- LaCoGe2, (001) film, about 8 Å thick, with Cu for the outermost Co: HSE06 calculated energy gap 0.00 eV
- Rh-Al compound RhAl2 [P-62m, no. 189], (10-10) slab, 12.3 Å film: PBEsol surface formation energy 1.91 J m-2
- Ta4N5 (tantalum nitride) [I4/m, no. 87], C-on-N substitution (4-fold site), 1 in 20: optPBE-vdW N(E) within ~0.4 eV of EF 0.195 states/eV per atom
- MgY3Ag4 [P4/mmm], neutral Ag vacancy, 32-atom cell, from the pure elements: PET-OMat-S (machine-learned potential) formation enthalpy 1.16 eV